Compound  Space group  Functional  Real permittivity ε′ at 633 nm  Im(ε) at 633 nm
Pd3Au2Zn2  R-3m  DFT-r2SCAN  -6.7  18
Sc3Ru2Ga4  C2/m  DFT-r2SCAN  2.9  24
ScRhCu2  I4/mmm, no. 139  DFT-r2SCAN  6.2  22
ScVFe4  F-43m, no. 216  DFT-r2SCAN  -9.7  24
AgSbTe  C2/m, no. 12  r2SCAN+rVV10  -2.1  29
VMo2  Cmcm, no. 63  DFT-r2SCAN  -0.85  29
BaCa2Mg  P4mm, no. 99  DFT-r2SCAN  -6.9  6.1
Mg4Sn  Imma, no. 74  DFT-r2SCAN  -30  25
La4Rh3Au  Pmm2, no. 25  DFT-r2SCAN  1.8  24
Y4Pt3Au  Pmm2, no. 25  DFT-r2SCAN  -1.7  9.0
ScTaNb2C4  P2/m  DFT-r2SCAN  4.4  7.9
Nb2Ni3Ga  P6_3/mmc, no. 194  DFT-r2SCAN  -1.8  30